First-principles data

When an isolated sheet of F3 Ge1 Tl1 (No. 11) (layer count 1) is calculated with rev-vdW-DF2, the IP is 6.46 eV. We ran HSE06@PBE on a sheet of HfZrS2Se2 (Cm) (1 layer) and found that its IP is 6.17 eV. We ran LDA on the (010) surface of ordered Hf0.5Zr0.5O2 (No. 59) (7.1-Å-thick slab) and found that its IP is 6.03 eV. When the (11-20) surface of ordered In0.5Al0.5N (No. 156) (6.6-Å-thick slab) is calculated with PBEsol, the IP is 5.52 eV.